Simulation summary

Calculations on Sr$_2$Pd$_6$SnAs (R-3m) with r2SCAN yield a distance between the nearest palladium and arsenic atoms of 2.40 Å, a distance between the nearest palladium and tin atoms of 2.60 Å and a distance between the nearest strontium and palladium atoms of 3.25 Å.
With r2SCAN, we obtain for BaYCuTe$_2$Se (Cmcm) a r2SCAN E$_g$ w/o SOC of 0.84 eV.